First-principles data

Calculations on gaseous Ti(NMe2)3(OSiH3)⁻ (doublet, anion of: tris(dimethylamido)(siloxo)titanium) with ωB97X-D3(BJ) yield a min. Ti-N distance (centre to ligand) of 1.974 Å, a longest Ti–N distance from the central atom to a ligand of 1.986 Å, a R_Ti–O of 1.954 Å, a minimum bond angle θ(N–Ti–N) of 108 deg, a maximum N-Ti-N angle of 111 deg and a narrowest N–Ti–O angle of 104 deg.